Calculated properties

crystal & symmetry & system & functional & remark & gallium-69 contact hyperfine constant [MHz] & dipolar hyperfine coupling T(⁶⁹Ga) (A∥ = A_iso + 2T) [MHz] \\
\hline
alpha-GaN & - & silicon-vacancy pair (SiGa–VGa), charge +1, spin 3/2, about C1 symmetry, nucleus: Ga with 4 N at 1.93 to 1.94 Å, 3.89 Å from the atom with the most spin, mean of 2 alike & PBEsol on HSE06 geometries & a state with opposed spins is lower; the ground state is unsure; the isotropic part lacks core polarization & -30.5 & -0.68 \\
monoclinic Ga₂O₃ & - & fluorine-vacancy pair (FO–VGa), charge +1, spin 3/2, on the Ga site with 4 O at a mean 1.84 Å and the O site with 3 Ga at a mean 1.91 Å, about Cs symmetry, nucleus: Ga with 6 O at 1.91 to 2.06 Å, 3.42 Å from the atom with the most spin, mean of 2 alike & HSE & the ground state is unsure; the isotropic part lacks core polarization & -30.8 & 0.50 \\
cubic GaAs & - & gallium-on-arsenic antisite defect (GaAs), charge -1, spin 1/2, about C3v symmetry, nucleus: Ga with 4 As at 2.46 Å, 6.23 Å from the atom with the most spin, mean of 3 alike & DD-PBE0 on HSE06 geometries & the isotropic part lacks core polarization & 35.5 & 5.73 \\
InGaZnO₄ & P2/m & tungsten-vacancy pair (WIn–VZn), Ga and Zn ordered in rows, charge +2, spin 1/2, on the In site with 6 O at a mean 2.19 Å, about C1 symmetry, nucleus: Ga with 5 O at 1.87 to 2.18 Å, 1.87 Å from the atom with the most spin & DD-PBE0 on HSE06 geometries & not fully relaxed; the isotropic part lacks core polarization & -101 & -0.71 \\
zinc-blende GaP & - & missing gallium atom (VGa), charge -1, spin 1, about C3v symmetry, nucleus: Ga with 4 P at 2.36 to 2.39 Å, 2.36 Å from the atom with the most spin, mean of 6 alike & HSE & the isotropic part lacks core polarization & -10.8 & 2.92 \\